Calculated properties

formula; space group; system; functional; remark; result
SiO₂(101) (α-cristobalite, 4.9 single silanols/nm²); -; "reaction O-Si(SiCl3)Cl2* + tBuOH → O-Si(SiCl3)Cl(OtBu)* + HCl (co-reactant's ligand exchange; following O-H* + Si2Cl6 → O-Si(SiCl3)Cl2* + HCl; the grafted Si is bonded to one O of the surface; SiCl3 = trichlorosilyl), 1.63 nm² cell"; RPBE//r2SCAN+rVV10; "r2SCAN+rVV10 missed its lab check on barriers; a higher saddle may lie on the way"; "forward barrier from the adsorbed state 0.85 eV; E(TS) − E(separated reactants) 0.90 eV; ΔE‡_rev (adsorbed products → TS) 0.83 eV; overall Ea (max. rise from any state to a later state, incl. desorption) 0.90 eV"
4H-SiC; P6₃mc; (P_C–Cᵢ) defect complex, on the hexagonal site of C, net spin 0 μB at charge +3 and 1 μB at charge +2, in a metastable form at charge +2; DFT-r2SCAN; "it has rearranged away from the named sites; the pair isn't bound at some charges; such values missed their lab check"; emission linewidth at 0 K for electron capture by the +3 charge state 0.34 eV
reaction Rh(Me-amd)(CO)2* → Rh(Me-amd)(CO)* + CO* on Rh(111) precovered with 23.5 B per nm²; -; 1.57 nm² cell, Me-amd: N,N'-dimethylacetamidinate; optB88-vdW//rev-vdW-DF2; "the same calculation in rev-vdW-DF2 missed its lab check on clean surfaces' barriers; the layer has a lower arrangement that the search missed; the surface itself rearranges; the search may have missed a lower arrangement of the layer"; "transition-state energy referenced to the vapour-phase reactant -1.30 eV; coverage-induced shift of the transition-state energy from its clean-surface value, both relative to the gas phase 1.99 eV"
HfO2; Pca21; Ti on Hf's site, charge +2, spin 1, about C1 symmetry, nucleus: Hf with 7 O at 2.09 to 2.21 Å, 2.17 Å from the atom with the most spin; r2SCAN on HSE06 geometries; "hardly checked against measurements for such a metal; a lower, rearranged state exists; the electron may be partly the host's own; the isotropic part lacks core polarization"; "¹⁷⁷Hf Fermi contact hyperfine interaction -9.69 MHz; dipolar ¹⁷⁷Hf hyperfine coupling constant T (A∥ = a_iso + 2T) -0.39 MHz"
Sb_2 on H-terminated Si(100)-(2×1), one H per dimer atom; -; lowest form found, unreacted with the surface; DFT-PBEsol; "the same calculation in r2SCAN+rVV10 missed its lab check; rests on an intact structure that is metastable against reacting with the surface"; "average adatom–adatom binding energy per atom of the cluster, isolated-adatom reference (positive = attractive) 1.00 eV; binding energy of one atom to the rest of the adsorbed cluster, relative to an isolated adatom (positive if bound) 2.01 eV; energy released per atom on forming the adsorbed cluster from free gas-phase atoms (positive if exothermic) 1.86 eV"
HCHO* → CH₂* + O* on Mo(110) already carrying 4.5 × 10¹⁴ N(CH₃)₂/cm²; -; 1.12 nm² cell; harmonic transition-state theory on optB88-vdW//rev-vdW-DF2; "the same calculation in rev-vdW-DF2 missed its lab check on clean surfaces' barriers; the layer rearranges into a higher form than its reference, and a lower one may exist; any barrier to entering the layer is left out"; log10 of the unblocked reaction probability per gas-surface encounter at 300 °C (no blocking by the layer) 0.0
Pd₂In; Pnma; -; DFT-r2SCAN; not checked against measurements; "AFS (sum of spin-up and spin-down) 23.9 Å⁻²; average Fermi velocity 7.30 ×10⁵ m/s; g(EF), electronic density of states per atom at the Fermi level 0.404 states/(eV atom)"
periclase (MgO); -; (F_O–Ti_Mg) defect complex, charge +1, spin 1, about C4v symmetry, nucleus: O with 6 Mg at 2.09 to 2.10 Å, 4.69 Å from the atom with the most spin, mean of 4 alike; DFT-HSE06; -; "isotropic ¹⁷O HFCC -0.39 MHz; electron–nuclear dipolar coupling constant T for ¹⁷O (A∥ = A_iso + 2T) -0.14 MHz; CQ(¹⁷O) -0.03 MHz; Voronoi spin population of the atom 0.001 electrons"
gas-phase ion-pair formation e⁻ + SnMe(NMe2)2 → SnMe(NMe2)⁻ + NMe2⁺ (rearranged) + e⁻; -; -; PBE0-D3(BJ)//ωB97X-D3(BJ); not checked against measurements; thermochemical threshold at 0 K 6.42 eV
Ge(100)-(2×1), with one OH and one H on each dimer, and every OH on the same side of the row; -; "band of the rock of CH3 bonded to N (mixed with the N-C stretch of CH2 bonded to C and N; rock of CH3 bonded to C; the higher in wavenumber of 2 such; 3 modes per cell) at the reacting site after the step O-H* + Hf(NEtMe)4 → O-Hf(NEtMe)3* + HNEtMe, 1.3 nm² cell"; DFT-PBEsol; "not checked against measurements; the product may have lower forms"; infrared band strength per cell for out-of-plane polarisation 8.6 km/mol
reaction Ir(C2H4)2(acac)* → Ir(CH3C(O)CC(CH3)O)(C2H4)2* + H* on Ir(111) precovered with 7.4 Si per nm²; -; 1.61 nm² cell, acac: acetylacetonate; harmonic transition-state theory on optB88-vdW//rev-vdW-DF2; "the same calculation in rev-vdW-DF2 missed its lab check on clean surfaces' barriers; may be too fast, as any rise to the separated fragments isn't counted"; "lg(k_fwd/s⁻¹) at 200 °C -1.6; lg(k_fwd/s⁻¹) at 300 °C 0.9; lg(k_fwd/s⁻¹) at 400 °C 2.7; base-10 logarithm of the reactive sticking coefficient at 300 °C 0.0"
model 4 of a 4H-SiC slab with SiO₂-covered polar surfaces; -; "added F atom (bonded to 1 Si at 1.68 Å; 2.4 Å into the amorphous SiO2 from the interface at the Si face (0001) of 4H-SiC) at a regular C-C bond with added 2 F (charge -2; 0.2 Å into the amorphous SiO2 from the interface at the Si face (0001) of 4H-SiC) in a stack"; PBEsol ΔSCF on HSE06 geometries; "atoms' shifts narrowly missed their lab check; one small model of the interface; the passivant doesn't stay bonded at the defect"; F 1s CEBE (zero at EV of 4H-SiC, scale calibrated to one measured line) 682.06 eV
hexagonal GaN; -; (B_Ga–Mn_Ga) defect complex, charge +1, spin 3/2, about C1 symmetry, nucleus: Ga with 4 N at 1.93 to 2.00 Å, 3.25 Å from the atom with the most spin; PBEsol on HSE06 geometries; -; "CQ(⁶⁹Ga) 15.7 MHz; Voronoi spin population of the atom 0.013 electrons"
Ga₂O₃ with an amorphous structure; -; "H atom (neighbours Ga at 1.49 Å (which has 3 O); nearest O at 2.08 and 2.69 Å) at interstitial H (charge -1; as H on metal; nearest metals Ga at 1.5 Å, Ga at 2.5 Å, Ga at 2.8 Å, Ga at 3.2 Å and Ga at 3.4 Å)"; DFT-r2SCAN; "such values missed their lab check, which had only other elements; a learned potential made the glass; usually not the lowest form at this charge"; "²H quadrupole coupling constant C_Q 0.095 MHz; η (EFG) 0.06"
amorphous solid Ru₅₄W₃₆N₁₀; -; melt-quenched; DFT-PBEsol; "not fully relaxed; a learned potential made the glass"; "typical nearest N–N distance 2.82 Å; typical interatomic distance from nitrogen to the closest tungsten 2.03 Å; typical interatomic distance from nitrogen to the closest ruthenium 2.06 Å; typical nearest W–W distance 2.75 Å; typical interatomic distance from tungsten to the closest ruthenium 2.55 Å; typical nearest Ru–Ru distance 2.56 Å"
initially bare monoclinic WO₃ (001) surface after exchanging 3.7 O nm⁻² for 2 F apiece; -; removal of one surface atom as WO2F2(g), 1.08 nm² cell; HSE06//r2SCAN+rVV10; "not checked against measurements; a rebuilt layer, which a real surface needn't reach; an upper bound"; E_rem, lowest value among the sites found, any ligands sourced from the surface 2.87 eV
HfZrO4; Pc; interstitial N, net spin 0 μB at charge +3 and 1 μB at charge +2, in a metastable form at charge +2; DFT-r2SCAN; "the carrier changes its orbital on the way; one vibration describes it poorly; from an extrapolated curve; such barriers missed their lab check, and real ones can be far lower"; classical e⁻ capture barrier (CCD curve crossing, q_initial = +3) 0.02 eV
a-InZnO (In:Zn = 1:2); -; "O atom (bonded to 2 In and 2 Zn; 3.83 Å from the defect) at an O vacancy (charge +2; the missing O was bonded to 2 In and 2 Zn; nearest metals In at 2.2 Å, Zn at 2.2 Å, In at 2.3 Å, Zn at 2.8 Å and Zn at 3.4 Å)"; DFT-r2SCAN; "not checked against measurements; a learned potential made the glass; without the cell's charged background, about 0.2 eV higher per unit of positive charge; with the core hole its sign may differ"; "initial-state contribution to the O 1s binding energy shift from the average over O atoms in the defect-free film 0.44 eV; O 1s binding energy shift in the initial-state approximation, relative to the same atom without the defect -0.15 eV"
one Cl atom replacing one O atom in amorphous In-Ga-Zn oxide (In:Ga:Zn atomic ratio 1:4:1); -; mean over sites; DFT-r2SCAN; "a learned potential made the glass; not checked against measurements; the sites that gave a value needn't be typical; some of the neutral vacancies are shallow in r2SCAN, and may ionise in a larger cell"; Fermi level, counted upwards from the conduction band minimum, at which the ion takes two electrons and parts into a neutral O vacancy and a distant ion (charge +1) 0.52 eV
additional antimony atom in the amorphous Ta₄N₅ matrix; -; relaxed from the largest voids, mean over sites; DFT-r2SCAN; "not checked against measurements; a learned potential made the glass; an estimate, as the glass settled further at some sites"; solution energy with respect to elemental bulk Sb 1.52 eV
a regular Si-Si bond near the interface of SiO2 on relaxed Si0.5Ge0.5(001); -; 0.7 Å into the Si0.5Ge0.5 from interface 2, total charge 0, reaction: Si-Si + HF → Si-F + H-Si; HISS; "one path at one site in one model; not checked against measurements"; "ΔEIS vs. neutral site + HF(g) 0.12 eV; energy of the transition state with respect to the neutral site plus free HF 1.92 eV; energy of the reaction-path end point relative to the neutral site and HF at infinite separation -0.02 eV"
silicon and titanium co-doped ZrO₂, antipolar orthorhombic phase (Pbca), at 3.12% and 3.12% of cation sites, respectively; -; stress-free, one quasi-random Zr30SiTiO64 cell; HSE06 on r2SCAN+rVV10 geometries; not checked against measurements; computed bandgap (counting any defect levels) 4.63 eV
Si₂Cl₆ on Co/Si-terminated CoSi(100) with 6.8 preadsorbed Cl atoms/nm²; -; 1.17 nm² cell; rev-vdW-DF2; -; "net adsorbate charge (Bader partitioning of the electron density) 0.01 e; Δφ on adsorption -0.07 eV; highest unscaled harmonic adsorbate frequency ω_max 591 cm-1"
MgAl₂O₄ spinel; Fd3̄m; Re_Al; DD-RSH-CAM; -; "d_min(Re–O), q = +4 1.84 Å; Re displacement from the ideal lattice site, charge state +4 0.00 Å; d_min(Re–O), q = +3 1.81 Å; Re displacement from the ideal lattice site, charge state +3 0.00 Å; d_min(Re–O), q = +2 1.91 Å; Re displacement from the ideal lattice site, charge state +2 0.01 Å"
amorphous In-Ga-Zn oxide (In:Ga:Zn = 3:2:1); -; "O atom (of a hydroxyl; neighbours Ga at 1.99 Å (which has 5 O), Ga at 2.04 Å (6 O); H at 0.984 Å; 0.98 Å from the defect) at interstitial H (charge -1; as a hydroxyl; nearest metals Zn at 2.4 Å, Ga at 2.4 Å, Ga at 2.5 Å, Ga at 2.7 Å and In at 2.9 Å)"; HSE06 ΔSCF on r2SCAN geometries; "a learned potential made the glass; metals trap two of the electrons, and in HSE06 such forms are almost never as stable as charge +1; includes a lasting rearrangement of the glass; without the cell's charged background, about 0.2 eV higher per unit of positive charge"; ΔBE(O 1s) relative to the O mean in the defect-free film 0.39 eV
alpha-quartz GeO₂; P3₁21; Au_Ge, with the pure elements as reservoirs; DFT-HSE06; not checked against measurements; "formation energy ΔEf with the Fermi level at the center of the bandgap 8.61 eV; stable charge state q at midgap EF -1 e; formation energy in the +1 charge state with the Fermi level at the valence band maximum 7.21 eV; formation energy in the 0 charge state with the Fermi level at the valence band maximum 9.05 eV; formation energy in the -1 charge state with the Fermi level at the valence band maximum 11.40 eV; formation energy in the -2 charge state with the Fermi level at the valence band maximum 16.52 eV"
Mn substituting for Ni at the coincidence interface of NiAl(110) with two sheets of graphene; -; one solute atom per 1.04 nm², matched at 9:20 surface cells, rotated by 30°, graphene strained by 0.8% and -1.2%; r2SCAN+rVV10; "the same calculation in r2SCAN missed its lab check; an idealized interface, with no sites tried inside the graphene"; "change in ideal work of separation per segregant atom, Rice-Wang thermodynamic model, segregant on the NiAl fracture surface (negative if embrittling) 0.01 eV; W_sep(segregated) − W_sep(clean) per unit area, solute on the NiAl fracture surface 0.00 J/m2"
monoclinic ZrO2; P21/c; Ca on Zr's site next to Si on Zr's site, charge -1, spin 1/2, about C1 symmetry, nucleus: O with 1 O at 2.13 Å and 3 Zr at 2.18 to 2.26 Å, with the most spin; r2SCAN on HSE06 geometries; this charge is never the stable one; "CQ(¹⁷O) -9.97 MHz; Voronoi spin population of the atom 0.621 electrons"
one-layer GaInS₂Se sheet isostructural with α-In₂Se₃, atomic layers S-Ga-Se-In-S counted from the bottom; -; relaxed from a polar start, fourfold metal below and sixfold above; HSE06 on r2SCAN+rVV10 geometries; "not checked against measurements; another form is lower than the polar one"; computed bandgap 1.30 eV
a-InZnO (In:Zn = 1:5); -; "O atom (bonded to 4 Zn; 3.18 Å from the defect) at an O vacancy (charge 0; the missing O was bonded to 4 Zn; nearest metals Zn at 1.6 Å, Zn at 1.7 Å, Zn at 1.8 Å, Zn at 2.0 Å and Zn at 3.4 Å)"; DFT-r2SCAN; "not checked against measurements; a learned potential made the glass; with the core hole its sign may differ"; "initial-state contribution to the O 1s binding energy shift from the average over O atoms in the defect-free film -0.53 eV; O 1s binding energy shift in the initial-state approximation, relative to the same atom without the defect -0.11 eV"
surface reaction CH₃CHCHC(CH₃)O_ads → CH₃CCHC(CH₃)O_ads + H_ads on RuAl(110), Al/Ru termination; -; -; r2SCAN+rVV10//rev-vdW-DF2; "not checked against measurements; the slab's lower magnetic state isn't used"; reaction energy at infinite separation of the adsorbed species -0.20 eV
hydroxylated α-Al₂O₃(0001) termination with 15.3 μ-OH/nm²; -; "O atom (in CH3AlClO3; bonded to 2 O) of the adsorbed product of the step O-AlMeCl* + O3 → O-AlCl(CH2-OOOH)* (earlier: AlMe2Cl monomer binds at O-H and loses Me as CH4), coverage 0.73 per nm²"; r2SCAN on r2SCAN+rVV10 geometries; the product may have lower forms; ground-state Bader charge of O -0.04 e